Simulation summary

| Formula | Space group | Functional | Result |
|---|---|---|---|
| LaSc18Hf5N24 | I4/mmm | r2SCAN | average volume per atom 11.7 A^3/atom |
| orthorhombic PdB | #63 | r2SCAN | formation energy from the elements -0.02 eV per atom |
| orthorhombic NaSrBF4SO4(110) surface | #59 | r2SCAN | surface energy per unit area 0.31 J/m^2 |
| tetragonal TaMgBiO6 | #113 | HSE06 | calculated E_g^dir 2.01 eV |